First-principles data

Calculations on conduction electrons in monoclinic LaBi₃S₆ (P2₁/m) with r²SCAN + spin-orbit coupling (remark: The undoped crystal's own electrons and holes change the coefficient by 10 μV/K or more up to 10¹⁸ per cm³ at 900 K, and the second set's often at heavier doping and lower temperature too. Those values hang on the gap, and on giving electrons and holes the same relaxation time. r2SCAN usually makes a gap too narrow. HSE06 gives these bands a gap of 1.32 eV) yield a thermopower S with 1e+21 carriers/cm³ at room temperature of -8 uV/K.

Calculations on tetragonal Zr₂FePt₃Si₄ (P-4m2) with r²SCAN + spin-orbit coupling yield a MAE density of 0.17 MJ/m³.